DFT results

Formula	System	Functional	Remark	Base-10 logarithm of the reaction rate in s⁻¹ per unoccupied site, starting from the gaseous reactant at 1 Torr and 25 °C	Base-10 logarithm of the reaction rate in s⁻¹ per unoccupied site, starting from the gaseous reactant at 1 Torr and 250 °C	Base-10 logarithm of the reaction rate in s⁻¹ per unoccupied site, starting from the gaseous reactant at 1 Torr and 600 °C	log10 of the elementary-step rate constant in s⁻¹ from the adsorbed state at T = 25 °C	log10 of the elementary-step rate constant in s⁻¹ from the adsorbed state at T = 250 °C	log10 of the elementary-step rate constant in s⁻¹ from the adsorbed state at T = 600 °C
(101)-oriented α-cristobalite SiO2 with 4.9 single surface silanol groups per square nanometer	etch step (*O)3Si(CH3) + H2O(g) → (*O)3Si(OH) + CH4(g) (H2O replacing CH3), 1.63 nm² cell	transition-state theory on rev-vdW-DF2//r²SCAN+rVV10	r2SCAN+rVV10 missed its lab check on barriers	-23.9	-12.9	-7.0	-23.4	-8.2	-0.1
Si(100)-(2×1), with one F on each dimer atom	etch step (*Si)2SnF2 + HF(g) → (*Si)SnF3 + *SiH (HF breaking the Sn-Si back bond; once the site has reacted with 1 F2; Sn in place of the reacting Si atom), 1.18 nm² cell	transition-state theory on HSE06-D3(BJ)//r²SCAN+rVV10	r2SCAN+rVV10 missed its lab check on barriers	-19.1	-9.7	-4.5	-14.5	-3.0	3.2